DFT results

r²SCAN predicts that a neutral O vacancy (VO) (site 1 of 3) in ZrSrGeO5 in C2/c (32 atoms per supercell, pure elements as reference) has a formation energy E_f of 7.24 eV.
r2SCAN+SOC gives neutral Sn on the Ag site (SnAg) in intermetallic Au2AgIn2Sn in P-4m2 (24 atoms per supercell, pure elements as reference) (remark: doubtful) a formation energy E_f of -0.56 eV.